rev-vdW-DF2 gives Hf in place of one Mo atom 0.7 Å below the Mo(111) surface a h_Hf above the clean-surface top atomic plane of -0.53 Å, a shift of Hf from its lattice site of 0.20 Å, a distance from the hafnium atom to its nearest molybdenum neighbor of 2.75 Å, a net charge on hafnium (Bader partitioning) of 0.81 e and a largest atomic displacement in the host lattice of 0.20 Å. rev-vdW-DF2 gives a single Hf-for-Ru substitution in the terminating Al/Ru plane of RuAl(110) a h_Hf above the clean-surface top atomic plane of 0.01 Å, a shift of Hf from its lattice site of 0.03 Å, a distance from the hafnium atom to its nearest ruthenium neighbor of 2.75 Å, a distance from the hafnium atom to its nearest aluminum neighbor of 2.78 Å, a net charge on hafnium (Bader partitioning) of 1.10 e and a largest atomic displacement in the host lattice of 0.29 Å.